Simulation summary

compound	space group	case	measured	functional	remark	result
rhombohedral Ca3MgC4N8	R-3m	-	-	HSE06	-	lowest optical phonon at the zone centre (negative if imaginary) 111.9 cm⁻¹
monoclinic Pd3NiGe4	Pm	-	-	LDA	-	density of states within about 0.2 eV of the Fermi level 0.327 states/eV per atom
tetragonal CaMgSb	I4/mmm	-	-	LDA	doubtful: it includes the strain energy of another functional's geometry	energy of formation -0.80 eV per atom
tetragonal Pd4CuNiIn6	I4/mmm	-	-	SevenNet-0 (machine-learned potential)	-	bulk modulus 114 GPa
monoclinic TaTi2Se6	C2/m	-1.2% biaxial strain in the (001) plane	-	r2SCAN+D3(BJ)	-	density of states within about 0.2 eV of the Fermi level 0.401 states/eV per atom; energy relative to the unstrained cell 1.621 meV/atom; mean in-plane stress, positive in tension -0.928 GPa
hexagonal HfBi	P6_3/mmc	-	-	PBEsol	-	density of states within about 0.2 eV of the Fermi level 0.454 states/eV per atom
triclinic CuAg3Hg2Si2S8	P1	at 1.5 GPa	-	PBEsol	-	calculated smallest direct gap 0.556 eV
tetragonal SrPtSn2Ge	I4mm	-	-	PET-OMat-S (machine-learned potential)	-	bulk modulus 58 GPa
rhombohedral NaLiGeTeO6	R3	-1% biaxial strain in the (0001) plane	-	r2SCAN	-	mean electron mass 0.51 electron masses
YSc2AlC	P4/mmm	-	-	WC	-	density of states within about 0.2 eV of the Fermi level 0.293 states/eV per atom
tetragonal Sr2Ca2SbBiO	I4mm	-	-	BLYP	-	calculated band gap 0.96 eV
orthorhombic chlorine	Cmce	+2.25% uniaxial strain along [100], other dimensions held	-	HSE06+D3	-	calculated band gap 4.40 eV
cubic sodium hexafluoroscandate	Fm-3m	-	-	rSCAN	-	energy of formation -3.40 eV per atom
tetragonal AsS2	P4_2nm	-	-	rev-vdW-DF2	-	density of states within about 0.4 eV of the Fermi level 0.234 states/eV per atom
TaNb3Co4P4	Pm	+6.75% shear strain between [100] and [001]	-	PBEsol	doubtful: the average over energy may be far from the value at the Fermi level itself, and can even change the other way	density of states within about 0.4 eV of the Fermi level 0.694 states/eV per atom
tetragonal Sc2Ru4GaIn	P4/mmm	-	-	r2SCAN	-	density of states within about 0.2 eV of the Fermi level 1.089 states/eV per atom
tetragonal Ti2MnPt2CuAl2	P-4m2	-	-	r2SCAN	without LO-TO splitting	top optical phonon 366 cm⁻¹
rhombohedral strontium hexafluorogermanate	R-3	-	-	LDA	doubtful: it relaxed to a cell whose proportions differ from the given one's by over 8%; without LO-TO splitting	top optical phonon 603 cm⁻¹
L12 Fe3Pt	-	-	saturation moment per atom 2.2 μB (Cu3Au (L1_2) type, ordered, extrapolated to 0 K, magnetization)	WC	-	net moment 2.04 μB per atom
C22H24S2	P-1	-	-	M08-SO	-	calculated smallest direct gap 5.839 eV
tetragonal YFe2Ge2	I4/mmm	-	-	PET-OMat-S (machine-learned potential)	doubtful: it relaxed to a cell whose proportions differ from the given one's by over 8%	energy of formation -0.47 eV per atom
orthorhombic MgNiGaO4	Imma	-0.5% biaxial strain in the (100) plane	-	MACE-MPA-0 (machine-learned potential)	-	volume 10.2 Å³ per atom
tetragonal HfMoNb	P4/nmm	-	-	sX-LDA	-	density of states within about 0.2 eV of the Fermi level 1.022 states/eV per atom
orthorhombic Y4IrTe3	Cmmm	Imma order	-	PET-OMAD-S (machine-learned potential)	-	elastic Debye temperature 228.0 K